Computed values

[VASP (PBE+U)] Sr in GaN: level above the valence edge = 0.9905 eV, log10 of the hole capture coefficient = -7.11 cm³/s, DLTS peak temperature = 452 K, luminescence energy = 1.82 eV